Computed values

formula, symmetry, case, method, remark, result
MgCaLi₂Cl₆, R3, "substitutional Zn impurity at the Mg site (Zn_Mg), substitution level 1/4", hybrid DFT (HSE06), doubtful: it includes the strain energy of another functional's geometry, substitution energy E_sub 2.38 eV
Cu₇Pd₅, C2/m, -, PET-OMAD-S (machine-learned potential), -, Hill shear modulus 50.18 GPa; E_Hill 137.0 GPa; νH 0.365
InZnAgTe₃, Cm, "(010) surface plane, film thickness 6.7 Å", PET-OMat-S (machine-learned potential), -, surface energy γ 0.23 J/m²
Sn₆Au₂NiPd, P2₁/c, "(010) surface plane, film thickness 9.6 Å", DFT (PBEsol), -, work function φ 4.22 eV
InIr₂Ca₂, P4/mbm, "(100) surface plane, film thickness 13.7 Å", HSE12s, -, calculated VBM–CBM gap 0.00 eV
ordered In₀.₇₅Al₀.₂₅As, P3m1, "(112̄0) surface plane, film thickness 10.5 Å", optPBE-vdW, -, ionization potential 5.24 eV
ordered W₀.₅Mo₀.₅S₀.₅Se₁.₅, P2/m, -, HSE06+D3(BJ), -, calculated largest energy gap near the Fermi level 1.079 eV; calculated energy of the lowest unoccupied state relative to the highest occupied state 1.079 eV
RuGdSi, P4/nmm, -, DFT (LDA), -, N(E) within ~0.2 eV of EF 0.839 states/eV per atom; spin polarization near the Fermi level -20.37 %; highest spin moment of any atom 6.977 μ_B
Zn₄AgPt₅, P4/mmm, -, DFT (r2SCAN), -, N(E) within ~0.4 eV of EF 0.253 states/eV per atom
Ga₂Pt₂Ca, P4/nmm, -, hybrid DFT (HSE06), -, N(E) within ~0.2 eV of EF 0.369 states/eV per atom
IrGeP, Pmn21, "(110) surface, 10.1 Å film", r2SCAN+SOC, -, work function φ 4.93 eV
CuGaBr4, I-4, -, r2SCANh, -, calculated largest energy gap near the Fermi level 3.113 eV; calculated energy of the lowest unoccupied state relative to the highest occupied state 3.113 eV